DFT results

With LAK on r2SCAN geometries, we obtain for an In atom (bonded to 5 O; 2.86 Å from the defect) at an O vacancy holding two H (charge +2; as one H on metal and a hydroxyl; the missing O was bonded to 2 In, 1 Ga and 1 Zn; nearest metals Ga at 1.7 Å, Zn at 2.0 Å, In at 2.6 Å, In at 2.9 Å and Ga at 3.1 Å) in low-density a-InGaZnO4 (ρ = 5.53 g/cm³) (remark: such values missed their lab check, which had only other elements; a learned potential made the glass) an indium-115 quadrupolar coupling C_Q of 206 MHz. Calculations on the reaction [C4H9S]* + AlCl3 → Cl* + [C4H9S]AlCl2* at a full inhibitor layer of butanethiol (bound by BuSH → C4H9S* + ½ H2; 6.1 per nm²), less one molecule per cell, on bare Cu(111) slab (1.48 nm² cell) with rev-vdW-DF2//r2SCAN+rVV10 (remark: not checked against measurements) yield a reaction energy from the separated reactants to the adsorbed products of -0.81 eV and a ΔEr for non-interacting reactants going to non-interacting products of 0.95 eV. Calculations on a Ga atom (with a share of the trapped electrons; neighbours O at 1.84, 1.85 and 1.92 Å; nearest metal Ga at 2.51 Å; 1.55 Å from the defect) at an O vacancy (charge 0; the missing O was bonded to 1 In and 3 Ga; nearest metals Ga at 1.4 Å, Ga at 1.5 Å, Ga at 2.4 Å, In at 2.4 Å and Ga at 3.2 Å) in a-InGaZnO (In:Ga:Zn = 1:3:2) with HSE06 on r2SCAN geometries (remark: such values missed their lab check; a learned potential made the glass) yield a ⁷¹Ga QCC (C_Q) of 16.3 MHz and an EFG asymmetry parameter η of 0.18. Calculations on a Zn atom (neighbours O at 1.92, 2.00 and 2.02 Å; H at 1.61 Å; nearest metal Zn at 2.88 Å; 1.61 Å from the defect) at interstitial H (charge -1; as H on metal; nearest metals Zn at 1.6 Å, Zn at 1.6 Å, In at 2.7 Å, Zn at 3.1 Å and Zn at 3.2 Å) in a-InGaZnO (In:Ga:Zn = 1:3:6) with DFT-r2SCAN (remark: such values missed their lab check; a learned potential made the glass; usually not the lowest form at this charge; includes a lasting rearrangement of the glass) yield a ⁶⁷Zn quadrupole coupling C_Q (eQV_zz/h) of 10.8 MHz and an EFG asymmetry parameter η of 0.87. With ωB97M-V//r2SCAN+rVV10, we obtain for adsorbed CH3F on hydroxylated anatase-TiO2(001), 4.7 terminal OH/nm² (coverage 0.78 per nm², intact) (remark: not checked against measurements; the real surface's reconstruction is left out) an adsorption energy, negative when adsorption is favourable of -0.37 eV. With CCSD(T)//ωB97X-D3(BJ), we obtain for the gas-phase dissociative ionization e⁻ + CuCl(OH2) → CuCl + H2O⁺ + 2 e⁻ (remark: not checked against measurements) a thermochemical threshold Eth(0 K) of 13.83 eV. Calculations on the CHF3/Ge(100) adsorption system, bare p(2×2) substrate with buckled dimers (coverage 0.78 per nm², intact) with rev-vdW-DF2//r2SCAN+rVV10 (remark: the same calculation in r2SCAN+rVV10 missed its lab check) yield an adsorption energy, negative when adsorption is favourable of -0.19 eV. With ωB97X-D3(BJ), we obtain for gaseous SnF (name: tin monofluoride) a Sn Hirshfeld charge of 0.33 e, a F Hirshfeld charge of -0.33 e, a Sn Hirshfeld spin population of 0.95 and a F Hirshfeld spin population of 0.05. Calculations on [Cr(NH3)(H2O)5]³⁺(aq) ⇌ [Cr(NH3)(OH)(H2O)4]²⁺(aq) + H⁺(aq) with r2SCAN-D4/SMD//B3LYP-D4 with no outer waters and a literature proton hydration energy (remark: the same calculation in ωB97M-V/SMD missed its lab check; the method's mean absolute error on like measurements is 4.0 log units) yield a −log Ka at 25 °C of -3.6. Calculations on the reaction O-H* + Ta(NMe2)5 → O-Ta(NMe2)4* + HNMe2 (Ta(NMe2)5 = pentakis(dimethylamido)tantalum) at a full inhibitor layer of bis(dimethylamino)dimethylsilane (bound by SiMe2(NMe2)2 + H* → SiC4H12N* + C2H7N; 0.7 per nm²) on methylated amorphous SiO2 (a model of SiOCH), with 2.8 Si-CH3 and 1.4 OH per nm² (1.45 nm² cell, gas at 10 Pa) with transition-state theory on rev-vdW-DF2//r2SCAN+rVV10 (remark: not checked against measurements; from a constrained structure, not a true saddle; one patch of a glass that a learned potential made; the slab may have a lower form; with estimated vibrations) yield a log10(r_net / s⁻¹) per site at 150 °C, competing reactions neglected of -7.9, a log10(r_net / s⁻¹) per site at 250 °C, competing reactions neglected of -6.8 and a log10(r_net / s⁻¹) per site at 350 °C, competing reactions neglected of -6.0. With transition-state theory on ωB97M(2)//PBE0-D3(BJ), we obtain for the gas-phase reaction Pb(NEt2)4 → Pb(NHEt)(NEt2)3 + C2H4 (remark: not checked against measurements) a log10(k∞/s⁻¹) at 200 °C of -13.4, a log10(k∞/s⁻¹) at 300 °C of -8.7 and a log10(k∞/s⁻¹) at 400 °C of -5.4. Calculations on a Ga atom (bonded to 4 O; to 5 O without the defect; 2.25 Å from the defect) at an O vacancy (charge +2; the missing O was bonded to 3 Ga; nearest metals Ga at 2.0 Å, Ga at 2.1 Å, Ga at 2.2 Å, Zn at 2.7 Å and Zn at 3.1 Å) in amorphous In-Ga-Zn oxide (In:Ga:Zn = 1:2:1) with HSE06 on r2SCAN geometries (remark: such values missed their lab check; a learned potential made the glass) yield a ⁷¹Ga QCC (C_Q) of 26.3 MHz.